Calculated properties

When La2Ir3Al (R-3m) is calculated with r²SCAN, the formation enthalpy is -0.87 eV/atom.
We ran r²SCAN on ordered TcSe0.5S1.5 (Imm2) and found that its formation enthalpy is -0.68 eV/atom.
We ran r²SCAN on Ga2Si2O7 (P-1) and found that its formation enthalpy is -2.56 eV/atom.
When magnesium chlorite (C2/c) is calculated with r²SCAN+rVV10, the formation enthalpy is -0.76 eV/atom.